First-principles data

crystal, case, theory, remark, result
reaction IrCp(CO)2* + O* → Ir(cyclo[CCHCHCHCH])(CO)2* + OH* on Ir(111), -, harmonic transition-state theory on rev-vdW-DF2, this method missed its lab check on barriers, "log₁₀(k1/s⁻¹), forward step, per site with θ = 1 for each adsorbed reactant, T = 200 °C 0.9; log₁₀(k1/s⁻¹), forward step, per site with θ = 1 for each adsorbed reactant, T = 300 °C 3.2; log₁₀(k1/s⁻¹), forward step, per site with θ = 1 for each adsorbed reactant, T = 400 °C 4.8; log10 of the reverse rate constant in s⁻¹ at 300 °C, per site at unit coverages 1.8"
CNH* → NH* + C* on C/Rh(111) (C precoverage = 4.0 nm⁻²), slab area 1.01 × 10⁻¹⁴ cm² per cell, harmonic transition-state theory on r2SCAN+rVV10//rev-vdW-DF2, "the same calculation in rev-vdW-DF2 missed its lab check on clean surfaces' barriers; the barrier may be too high, as the path starts above the reactants' lowest state; the layer rearranges into a higher form than its reference, and a lower one may exist; the slab's lower magnetic state isn't used", decadic logarithm of the forward rate coefficient in s⁻¹ at 200 °C -8.0; decadic logarithm of the forward rate coefficient in s⁻¹ at 300 °C -4.5; decadic logarithm of the forward rate coefficient in s⁻¹ at 400 °C -2.1
AlF2* → AlF* + F* on Mo(321), -, harmonic transition-state theory on rev-vdW-DF2, this method missed its lab check on barriers, "decadic logarithm of the forward rate coefficient in s⁻¹ at 200 °C 11.4; decadic logarithm of the forward rate coefficient in s⁻¹ at 300 °C 11.6; decadic logarithm of the forward rate coefficient in s⁻¹ at 400 °C 11.7; log10 of the reverse rate constant in s⁻¹ at 300 °C, per site at unit coverages 8.9"
reaction Ru(C2H5)Cp(CO)2* + O* → Ru(cyclo[CCHCHCHCH])(C2H5)(CO)2* + OH* on Ru(10-15), -, harmonic transition-state theory on rev-vdW-DF2, this method missed its lab check on barriers, "log₁₀(k1/s⁻¹), forward step, per site with θ = 1 for each adsorbed reactant, T = 200 °C -1.1; log₁₀(k1/s⁻¹), forward step, per site with θ = 1 for each adsorbed reactant, T = 300 °C 1.2; log₁₀(k1/s⁻¹), forward step, per site with θ = 1 for each adsorbed reactant, T = 400 °C 2.9; log10 of the reverse rate constant in s⁻¹ at 300 °C, per site at unit coverages -10.2"
CH4_ad → CH3_ad + H_ad on Al-terminated γ-TiAl (110), -, harmonic transition-state theory on r2SCAN+rVV10//rev-vdW-DF2, the same calculation in rev-vdW-DF2 missed its lab check on barriers; the slab's lower magnetic state isn't used, decadic logarithm of the forward rate coefficient in s⁻¹ at 200 °C -4.4; decadic logarithm of the forward rate coefficient in s⁻¹ at 300 °C -1.8; decadic logarithm of the forward rate coefficient in s⁻¹ at 400 °C -0.1; log₁₀ of the surface reaction probability per collision from the gas phase at 300 °C -13.4
reaction Al(C2H5)2(acac)* → Al(C2H5)(acac)* + C2H5* on Al-terminated RuAl(100), acac: acetylacetonate, harmonic transition-state theory on r2SCAN+rVV10//rev-vdW-DF2, the same calculation in rev-vdW-DF2 missed its lab check on barriers, "decadic logarithm of the forward rate coefficient in s⁻¹ at 200 °C 6.6; decadic logarithm of the forward rate coefficient in s⁻¹ at 300 °C 7.6; decadic logarithm of the forward rate coefficient in s⁻¹ at 400 °C 8.3; log10 of the reverse rate constant in s⁻¹ at 300 °C, per site at unit coverages 6.5; log₁₀ of the surface reaction probability per collision from the gas phase at 300 °C 0.0"
reaction Co(acac)* + H* → Co* + Hacac* on Co(0001), "Hacac: acetylacetone (enol), acac: acetylacetonate", harmonic transition-state theory on r2SCAN+rVV10//rev-vdW-DF2, "the same calculation in rev-vdW-DF2 missed its lab check on barriers; only an estimate, as no saddle converged", "log₁₀(k1/s⁻¹), forward step, per site with θ = 1 for each adsorbed reactant, T = 200 °C -3.4; log₁₀(k1/s⁻¹), forward step, per site with θ = 1 for each adsorbed reactant, T = 300 °C -0.5; log₁₀(k1/s⁻¹), forward step, per site with θ = 1 for each adsorbed reactant, T = 400 °C 1.5; log10 of the reverse rate constant in s⁻¹ at 300 °C, per site at unit coverages 9.1"
surface decomposition of SiHF2* to SiHF* + F* on the Si termination of tetragonal-phase MoSi2(112), -, harmonic transition-state theory on RPBE//rev-vdW-DF2, the saddle is mainly another motion than the bond's breaking, "decadic logarithm of the forward rate coefficient in s⁻¹ at 200 °C 4.9; decadic logarithm of the forward rate coefficient in s⁻¹ at 300 °C 6.2; decadic logarithm of the forward rate coefficient in s⁻¹ at 400 °C 7.0; log10 of the reverse rate constant in s⁻¹ at 300 °C, per site at unit coverages 6.2"
H transfer from adsorbed CH3CH2CH3 to the Si/Ti-terminated C54-TiSi2(131) surface (unit cell with a < b < c) to give CH3CHCH3* and H*, -, harmonic transition-state theory on r2SCAN+rVV10//rev-vdW-DF2, the same calculation in rev-vdW-DF2 missed its lab check on barriers, "decadic logarithm of the forward rate coefficient in s⁻¹ at 200 °C 3.9; decadic logarithm of the forward rate coefficient in s⁻¹ at 300 °C 5.3; decadic logarithm of the forward rate coefficient in s⁻¹ at 400 °C 6.4; log10 of the reverse rate constant in s⁻¹ at 300 °C, per site at unit coverages 8.0; log₁₀ of the surface reaction probability per collision from the gas phase at 300 °C -4.2"
the reaction CH3N* → CH2N* + H* on Si-terminated Mo3Si(110), -, harmonic transition-state theory on rev-vdW-DF2, this method missed its lab check on barriers, "decadic logarithm of the forward rate coefficient in s⁻¹ at 200 °C 4.5; decadic logarithm of the forward rate coefficient in s⁻¹ at 300 °C 5.9; decadic logarithm of the forward rate coefficient in s⁻¹ at 400 °C 6.9; log10 of the reverse rate constant in s⁻¹ at 300 °C, per site at unit coverages 10.1"
CH3C(CH3)NCCH2* → CH3C(CH3)NC* + CH2* on Ni/Si-terminated NiSi(111), -, harmonic transition-state theory on RPBE//rev-vdW-DF2, -, "decadic logarithm of the forward rate coefficient in s⁻¹ at 200 °C 6.0; decadic logarithm of the forward rate coefficient in s⁻¹ at 300 °C 7.2; decadic logarithm of the forward rate coefficient in s⁻¹ at 400 °C 8.1; log10 of the reverse rate constant in s⁻¹ at 300 °C, per site at unit coverages 2.4"
elementary step SiHCl2* → SiHCl* + Cl* at the Co/Si-terminated (110) surface of CoSi2, -, harmonic transition-state theory on rev-vdW-DF2, this method missed its lab check on barriers, "decadic logarithm of the forward rate coefficient in s⁻¹ at 200 °C 9.8; decadic logarithm of the forward rate coefficient in s⁻¹ at 300 °C 10.4; decadic logarithm of the forward rate coefficient in s⁻¹ at 400 °C 10.7; log10 of the reverse rate constant in s⁻¹ at 300 °C, per site at unit coverages 10.0"